DFT results

* RbNaHg4 in P6/mmm: r²SCAN electronic DOS at the Fermi energy 0.40 per eV per atom
* BaCa2Pt7B2 in R-3m: r²SCAN plasma frequency ω_p 3.09 eV, Fermi velocity v_F (rms) 5.24 ×10⁵ m/s, figure of merit ρ_0λ 28.6 ×10⁻¹⁶ Ω m², lowest plasma frequency ω_p 2.70 eV, largest principal value of ω_p 3.75 eV, electrical resistivity times electron mean free path (ρ·λ) for transport along the best axis 21.1 ×10⁻¹⁶ Ω m²
* Cs2RbTiCl6 in No. 12: HSE06 calculated lowest direct bandgap 2.73 eV
* BaZn2(SeO3)2Cl2 in No. 166: r²SCAN magnitude of the Cl quadrupole coupling constant 23.8 MHz, frequency of the uppermost Cl NQR line 11.9 MHz, electric field gradient V_zz at O 13.1 ×10²¹ V/m², asymmetry parameter of the electric field gradient at O 0.25, magnitude of the O quadrupole coupling constant 8.13 MHz, frequency of the uppermost O NQR line 2.41 MHz
* C10H15N3O2 in No. 13: r²SCAN+rVV10 average QTAIM charge of C 0.21 e, average QTAIM charge of H 0.09 e, average QTAIM charge of O -0.56 e, average QTAIM charge of N -0.79 e
* Pd8GaSe2 in No. 2: r²SCAN average volume per atom 16 Å^3/atom
* TiV2PdN in No. 123: r²SCAN shear modulus 112 GPa, Young's modulus of elasticity 284 GPa, Poisson's ratio 0.26, ρ_calc 7.00 g/cm^3, incompressibility K 199 GPa, universal anisotropy index (5G_V/G_R + K_V/K_R − 6) 0.15
* LaHTe in No. 187: HSE06 calculated E_g 2.5 eV
* Rb2Ge4O7 in P-3m1: r²SCAN energy above the hull (EAH) 0.0 meV atom⁻¹, cohesive energy 4.62 eV/atom, ρ_calc 4.26 g/cm^3
* K2RhBr2Cl4 in No. 139: r²SCAN+rVV10 width of the hyperbolic frequency range 0.00 eV, interband ε_2 averaged over 800–2500 nm 0.45
* KTl2PO4 in No. 31: r²SCAN+rVV10 enthalpy of formation -1.9 eV/atom
* Cu3MnSe4 in No. 121: r²SCAN average volume per atom 21 Å^3/atom
* Sr2InTaO6 in No. 12: r²SCAN with spin–orbit coupling spin-splitting energy ΔE (VB) 0.00 meV, α (VB spin splitting) 0.00 eV Å, spin-orbit-induced spin splitting in the conduction band 0.00 meV, conduction band spin splitting parameter α_c 0.00 eV Å
* MgAgZnGa2 in Cmcm: r²SCAN 4d orbital population per Ag atom (occupied states) 9.8, mean energy of the filled silver 4d states measured from the Fermi level -5.38 eV, 3d orbital population per Zn atom (occupied states) 9.9, mean energy of the filled zinc 3d states measured from the Fermi level -7.96 eV, 4s orbital population per Ga atom (occupied states) 1.4, mean energy of the filled gallium 4s states measured from the Fermi level -6.23 eV
* K3NbO3S in P21/m: r²SCAN r2SCAN band gap before spin-orbit correction 4.02 eV
* Sr3Cr2TiO9 in No. 5: r²SCAN+U effective electron mass at 3° to the a* axis 8.7 mₑ, electron effective mass along b 15 mₑ, effective electron mass at 3° to the c direction 39 mₑ